DFT results

As measured, HgTe (F-43m) has a band gap of 0.0 eV (zincblende, 298 K, zero-gap, direct). cubic HgTe (F4̄3m) was studied in MN15, where its theoretical band gap equals 0.91 eV. Within HISS, Ta5Ru (Cmmm) (+3% uniaxial strain along [100]) is found to have a theoretical band gap of 0.00 eV. orthorhombic ZrLaGe (Fmmm) was studied in HSE06 hybrid DFT, where its theoretical band gap equals 0.00 eV. Within HSE06 hybrid DFT, rhombohedral Bi₂PbS₄ (R3̄m) is found to have a theoretical band gap of 1.34 eV. tetragonal InMg₂Y₃ (P4/mmm) was studied in HSE06 hybrid DFT, where its theoretical band gap equals 0.00 eV. Within HSE06 hybrid DFT, orthorhombic perovskite YLaO₃ (+2.4% biaxial strain in the (001) plane) is found to have a theoretical band gap of 6.28 eV. Within HSEsol, KIF2 (P63/mmc) (-3% biaxial strain in the (10-10) plane) is found to have a theoretical band gap of 2.88 eV. KNa2SbS2Se2 (Fmm2) was studied in HSE12s, where its theoretical band gap equals 2.76 eV. cubic TaRhBa₂O₆ (Fm3̄m) was studied in MS2, where its theoretical band gap equals 1.80 eV. Within MN12-L, LaBiO2Se (P21/m) (-1.5% uniaxial strain along [001]) is found to have a theoretical band gap of 2.39 eV. 2H-CuAlO2 (P63/mmc) was studied in r2SCANh, where its theoretical band gap equals 3.17 eV. Within HSE06 hybrid DFT, orthorhombic WMo₂Nb (Ama2) is found to have a theoretical band gap of 0.00 eV.